DFT results

At the DFT-HSE06 level, Cl on C's site next to Sc on Si's site in 4H-SiC (space group P63mc) (4H polytype, charge +1, spin 1/2, on the quasi-cubic site of C and the quasi-cubic site of Si, about Cs symmetry, nucleus: Si with 4 C at 1.89 to 1.90 Å and 1 Si at 2.61 Å, 2.61 Å from the atom with the most spin, mean of 2 alike) (remark: the isotropic part lacks core polarization) shows an isotropic ²⁹Si hyperfine coupling a of -15.5 MHz and an axial ²⁹Si hyperfine coupling b (A∥ = a + 2b) of -1.77 MHz.
According to DD-PBE0 on HSE06 geometries, the Ti_{i} defect in silicon (charge 0, spin 1, about C3v symmetry, nucleus: Si with 4 Si at 2.33 to 2.36 Å, 4.8 Å from the atom with the most spin, mean of 3 alike) (remark: the ground state is unsure; the isotropic part lacks core polarization) has an isotropic ²⁹Si hyperfine coupling a of -14.6 MHz and an axial ²⁹Si hyperfine coupling b (A∥ = a + 2b) of -0.52 MHz.
At the DD-PBE0 on HSE06 geometries level, Sn_{Si}-Ga_{Si} in α-quartz silicon dioxide (space group P3221, no. 154) (charge 0, spin 1/2, about C1 symmetry, nucleus: Si with 4 O at 1.60 to 1.62 Å, 3.79 Å from the atom with the most spin) (remark: the isotropic part lacks core polarization) shows an isotropic ²⁹Si hyperfine coupling a of 1.28 MHz and an axial ²⁹Si hyperfine coupling b (A∥ = a + 2b) of -0.30 MHz.